formula, symmetry, case, theory, quadrupole coupling eQVzz/h of ²⁷Al [MHz], net spin on the atom (in its Voronoi cell) [electrons]
wurtzite aluminum nitride, -, "vacancy on the N sublattice adjacent to Hf at the Al position (V_{N}–Hf_{Al}), charge 0, spin 1, about Cs symmetry, nucleus: Al with 4 N at 1.89 to 1.93 Å, 4.82 Å from the atom with the most spin", r²SCAN on HSE06 geometries, 3.89, 0.008
α-alumina, No. 167, "Mo at the Al position (Mo_{Al}), charge +2, spin 1/2, about C1 symmetry, nucleus: Al with 6 O at 1.84 to 1.96 Å, 3.32 Å from the atom with the most spin", DD-PBE0 on HSE06 geometries, -1.76, 0.005